According to ωB97M-V//ωB97X-D3(BJ), the gas-phase dissociative ionization e⁻ + PhNMe2 → Ph⁺ + NMe2 + 2 e⁻ (parent molecule: N,N-dimethylaniline) has a thermochemical threshold energy at 0 K of 12.09 eV.